Calculated properties

compound  symmetry  functional  result
NaGe2N3  Cmc21  r²SCAN  lattice thermal conductivity along the a axis at 300 K from the Boltzmann transport equation with r2SCAN 25.00 W m⁻¹ K⁻¹; b-axis lattice thermal conductivity at 300 K from the Boltzmann transport equation with r2SCAN 31.48 W m⁻¹ K⁻¹; phonon thermal conductivity along the c axis at 300 K from r2SCAN Boltzmann transport calculations 32.79 W m⁻¹ K⁻¹; phonon mean-free-path at a normalised accumulated thermal conductivity of 0.5 at 300 K (Peierls–Boltzmann equation, r²SCAN) 171.2 nm; isotopically pure average lattice thermal conductivity at 300 K (r2SCAN, BTE) 30.60 W m⁻¹ K⁻¹; four-phonon contribution to the total scattering rate of heat-carrying phonons at 300 K (BTE, r2SCAN) 6.2 %
β-Sr2SiO4  P21/c  r²SCAN  lattice thermal conductivity along the a axis at 300 K from the Boltzmann transport equation with r2SCAN 1.65 W m⁻¹ K⁻¹; b-axis lattice thermal conductivity at 300 K from the Boltzmann transport equation with r2SCAN 2.36 W m⁻¹ K⁻¹; phonon thermal conductivity along the c axis at 300 K from r2SCAN Boltzmann transport calculations 1.61 W m⁻¹ K⁻¹; phonon mean-free-path at a normalised accumulated thermal conductivity of 0.5 at 300 K (Peierls–Boltzmann equation, r²SCAN) 15.5 nm; isotopically pure average lattice thermal conductivity at 300 K (r2SCAN, BTE) 1.86 W m⁻¹ K⁻¹; four-phonon contribution to the total scattering rate of heat-carrying phonons at 300 K (BTE, r2SCAN) 11.3 %
Ba₂La₂O₅  Cmce, No. 64  r²SCAN  lattice thermal conductivity along the a axis at 300 K from the Boltzmann transport equation with r2SCAN 1.94 W m⁻¹ K⁻¹; b-axis lattice thermal conductivity at 300 K from the Boltzmann transport equation with r2SCAN 1.53 W m⁻¹ K⁻¹; phonon thermal conductivity along the c axis at 300 K from r2SCAN Boltzmann transport calculations 1.82 W m⁻¹ K⁻¹; phonon mean-free-path at a normalised accumulated thermal conductivity of 0.5 at 300 K (Peierls–Boltzmann equation, r²SCAN) 5.2 nm; isotopically pure average lattice thermal conductivity at 300 K (r2SCAN, BTE) 1.76 W m⁻¹ K⁻¹; four-phonon contribution to the total scattering rate of heat-carrying phonons at 300 K (BTE, r2SCAN) 11.8 %
MgGa₂Te₄  I4̄, No. 82  r2SCAN+rVV10  lattice thermal conductivity along the a axis at 300 K from the Boltzmann transport equation with r2SCAN 3.66 W m⁻¹ K⁻¹; b-axis lattice thermal conductivity at 300 K from the Boltzmann transport equation with r2SCAN 3.66 W m⁻¹ K⁻¹; phonon thermal conductivity along the c axis at 300 K from r2SCAN Boltzmann transport calculations 5.02 W m⁻¹ K⁻¹; phonon mean-free-path at a normalised accumulated thermal conductivity of 0.5 at 300 K (Peierls–Boltzmann equation, r²SCAN) 77.4 nm; isotopically pure average lattice thermal conductivity at 300 K (r2SCAN, BTE) 4.20 W m⁻¹ K⁻¹; four-phonon contribution to the total scattering rate of heat-carrying phonons at 300 K (BTE, r2SCAN) 8.7 %
Mg₂HgF₆  P3̄1m, No. 162  r²SCAN  lattice thermal conductivity along the a axis at 300 K from the Boltzmann transport equation with r2SCAN 4.86 W m⁻¹ K⁻¹; b-axis lattice thermal conductivity at 300 K from the Boltzmann transport equation with r2SCAN 4.86 W m⁻¹ K⁻¹; phonon thermal conductivity along the c axis at 300 K from r2SCAN Boltzmann transport calculations 3.80 W m⁻¹ K⁻¹; phonon mean-free-path at a normalised accumulated thermal conductivity of 0.5 at 300 K (Peierls–Boltzmann equation, r²SCAN) 18.1 nm; isotopically pure average lattice thermal conductivity at 300 K (r2SCAN, BTE) 4.52 W m⁻¹ K⁻¹; four-phonon contribution to the total scattering rate of heat-carrying phonons at 300 K (BTE, r2SCAN) 9.0 %
CaGa₂GeN₄  I4̄2m, No. 121  r²SCAN  lattice thermal conductivity along the a axis at 300 K from the Boltzmann transport equation with r2SCAN 27.58 W m⁻¹ K⁻¹; b-axis lattice thermal conductivity at 300 K from the Boltzmann transport equation with r2SCAN 27.58 W m⁻¹ K⁻¹; phonon thermal conductivity along the c axis at 300 K from r2SCAN Boltzmann transport calculations 23.12 W m⁻¹ K⁻¹; phonon mean-free-path at a normalised accumulated thermal conductivity of 0.5 at 300 K (Peierls–Boltzmann equation, r²SCAN) 91.8 nm; isotopically pure average lattice thermal conductivity at 300 K (r2SCAN, BTE) 26.82 W m⁻¹ K⁻¹; four-phonon contribution to the total scattering rate of heat-carrying phonons at 300 K (BTE, r2SCAN) 4.2 %
zinc-blende BeTe  -  r²SCAN  lattice thermal conductivity along the a axis at 300 K from the Boltzmann transport equation with r2SCAN 77.26 W m⁻¹ K⁻¹; b-axis lattice thermal conductivity at 300 K from the Boltzmann transport equation with r2SCAN 77.26 W m⁻¹ K⁻¹; phonon thermal conductivity along the c axis at 300 K from r2SCAN Boltzmann transport calculations 77.26 W m⁻¹ K⁻¹; phonon mean-free-path at a normalised accumulated thermal conductivity of 0.5 at 300 K (Peierls–Boltzmann equation, r²SCAN) 162.7 nm; isotopically pure average lattice thermal conductivity at 300 K (r2SCAN, BTE) 153.05 W m⁻¹ K⁻¹; four-phonon contribution to the total scattering rate of heat-carrying phonons at 300 K (BTE, r2SCAN) 10.1 %
BaSrMgAs2  Cmc21  r2SCAN+rVV10  lattice thermal conductivity along the a axis at 300 K from the Boltzmann transport equation with r2SCAN 3.27 W m⁻¹ K⁻¹; b-axis lattice thermal conductivity at 300 K from the Boltzmann transport equation with r2SCAN 1.80 W m⁻¹ K⁻¹; phonon thermal conductivity along the c axis at 300 K from r2SCAN Boltzmann transport calculations 2.51 W m⁻¹ K⁻¹; phonon mean-free-path at a normalised accumulated thermal conductivity of 0.5 at 300 K (Peierls–Boltzmann equation, r²SCAN) 32.4 nm; isotopically pure average lattice thermal conductivity at 300 K (r2SCAN, BTE) 2.54 W m⁻¹ K⁻¹; four-phonon contribution to the total scattering rate of heat-carrying phonons at 300 K (BTE, r2SCAN) 4.6 %
beta-K2SO4-type Ba₂SiO₄  -  r²SCAN  lattice thermal conductivity along the a axis at 300 K from the Boltzmann transport equation with r2SCAN 1.33 W m⁻¹ K⁻¹; b-axis lattice thermal conductivity at 300 K from the Boltzmann transport equation with r2SCAN 1.19 W m⁻¹ K⁻¹; phonon thermal conductivity along the c axis at 300 K from r2SCAN Boltzmann transport calculations 1.02 W m⁻¹ K⁻¹; phonon mean-free-path at a normalised accumulated thermal conductivity of 0.5 at 300 K (Peierls–Boltzmann equation, r²SCAN) 8.6 nm; isotopically pure average lattice thermal conductivity at 300 K (r2SCAN, BTE) 1.18 W m⁻¹ K⁻¹; four-phonon contribution to the total scattering rate of heat-carrying phonons at 300 K (BTE, r2SCAN) 19.9 %
β-YF₃  -  r²SCAN  lattice thermal conductivity along the a axis at 300 K from the Boltzmann transport equation with r2SCAN 4.99 W m⁻¹ K⁻¹; b-axis lattice thermal conductivity at 300 K from the Boltzmann transport equation with r2SCAN 4.96 W m⁻¹ K⁻¹; phonon thermal conductivity along the c axis at 300 K from r2SCAN Boltzmann transport calculations 3.18 W m⁻¹ K⁻¹; phonon mean-free-path at a normalised accumulated thermal conductivity of 0.5 at 300 K (Peierls–Boltzmann equation, r²SCAN) 11.5 nm; isotopically pure average lattice thermal conductivity at 300 K (r2SCAN, BTE) 4.38 W m⁻¹ K⁻¹; four-phonon contribution to the total scattering rate of heat-carrying phonons at 300 K (BTE, r2SCAN) 6.4 %
CaAl2O4  Cmcm  r²SCAN  lattice thermal conductivity along the a axis at 300 K from the Boltzmann transport equation with r2SCAN 7.22 W m⁻¹ K⁻¹; b-axis lattice thermal conductivity at 300 K from the Boltzmann transport equation with r2SCAN 3.37 W m⁻¹ K⁻¹; phonon thermal conductivity along the c axis at 300 K from r2SCAN Boltzmann transport calculations 5.03 W m⁻¹ K⁻¹; phonon mean-free-path at a normalised accumulated thermal conductivity of 0.5 at 300 K (Peierls–Boltzmann equation, r²SCAN) 4.0 nm; isotopically pure average lattice thermal conductivity at 300 K (r2SCAN, BTE) 5.21 W m⁻¹ K⁻¹; four-phonon contribution to the total scattering rate of heat-carrying phonons at 300 K (BTE, r2SCAN) 13.7 %
Mg₅ZnO₆  C2/m, No. 12  r²SCAN  lattice thermal conductivity along the a axis at 300 K from the Boltzmann transport equation with r2SCAN 18.86 W m⁻¹ K⁻¹; b-axis lattice thermal conductivity at 300 K from the Boltzmann transport equation with r2SCAN 17.76 W m⁻¹ K⁻¹; phonon thermal conductivity along the c axis at 300 K from r2SCAN Boltzmann transport calculations 18.48 W m⁻¹ K⁻¹; phonon mean-free-path at a normalised accumulated thermal conductivity of 0.5 at 300 K (Peierls–Boltzmann equation, r²SCAN) 75.3 nm; isotopically pure average lattice thermal conductivity at 300 K (r2SCAN, BTE) 18.89 W m⁻¹ K⁻¹; four-phonon contribution to the total scattering rate of heat-carrying phonons at 300 K (BTE, r2SCAN) 7.7 %
tetragonal Sr₂ZnMoO₆  -  r²SCAN  lattice thermal conductivity along the a axis at 300 K from the Boltzmann transport equation with r2SCAN 1.63 W m⁻¹ K⁻¹; b-axis lattice thermal conductivity at 300 K from the Boltzmann transport equation with r2SCAN 1.63 W m⁻¹ K⁻¹; phonon thermal conductivity along the c axis at 300 K from r2SCAN Boltzmann transport calculations 1.94 W m⁻¹ K⁻¹; phonon mean-free-path at a normalised accumulated thermal conductivity of 0.5 at 300 K (Peierls–Boltzmann equation, r²SCAN) 1.3 nm; isotopically pure average lattice thermal conductivity at 300 K (r2SCAN, BTE) 1.74 W m⁻¹ K⁻¹; four-phonon contribution to the total scattering rate of heat-carrying phonons at 300 K (BTE, r2SCAN) 20.5 %
Sr2Hf7O16  R-3  r²SCAN  lattice thermal conductivity along the a axis at 300 K from the Boltzmann transport equation with r2SCAN 5.39 W m⁻¹ K⁻¹; b-axis lattice thermal conductivity at 300 K from the Boltzmann transport equation with r2SCAN 5.39 W m⁻¹ K⁻¹; phonon thermal conductivity along the c axis at 300 K from r2SCAN Boltzmann transport calculations 6.62 W m⁻¹ K⁻¹; phonon mean-free-path at a normalised accumulated thermal conductivity of 0.5 at 300 K (Peierls–Boltzmann equation, r²SCAN) 41.8 nm; isotopically pure average lattice thermal conductivity at 300 K (r2SCAN, BTE) 5.80 W m⁻¹ K⁻¹; four-phonon contribution to the total scattering rate of heat-carrying phonons at 300 K (BTE, r2SCAN) 5.0 %
Th3N4  R-3m  r²SCAN  lattice thermal conductivity along the a axis at 300 K from the Boltzmann transport equation with r2SCAN 5.95 W m⁻¹ K⁻¹; b-axis lattice thermal conductivity at 300 K from the Boltzmann transport equation with r2SCAN 5.95 W m⁻¹ K⁻¹; phonon thermal conductivity along the c axis at 300 K from r2SCAN Boltzmann transport calculations 4.57 W m⁻¹ K⁻¹; phonon mean-free-path at a normalised accumulated thermal conductivity of 0.5 at 300 K (Peierls–Boltzmann equation, r²SCAN) 27.5 nm; isotopically pure average lattice thermal conductivity at 300 K (r2SCAN, BTE) 5.49 W m⁻¹ K⁻¹; four-phonon contribution to the total scattering rate of heat-carrying phonons at 300 K (BTE, r2SCAN) 10.0 %
monoclinic ZnAs₂  -  r²SCAN  lattice thermal conductivity along the a axis at 300 K from the Boltzmann transport equation with r2SCAN 9.68 W m⁻¹ K⁻¹; b-axis lattice thermal conductivity at 300 K from the Boltzmann transport equation with r2SCAN 9.36 W m⁻¹ K⁻¹; phonon thermal conductivity along the c axis at 300 K from r2SCAN Boltzmann transport calculations 12.29 W m⁻¹ K⁻¹; phonon mean-free-path at a normalised accumulated thermal conductivity of 0.5 at 300 K (Peierls–Boltzmann equation, r²SCAN) 195.1 nm; isotopically pure average lattice thermal conductivity at 300 K (r2SCAN, BTE) 10.53 W m⁻¹ K⁻¹; four-phonon contribution to the total scattering rate of heat-carrying phonons at 300 K (r2SCAN) 6.9 %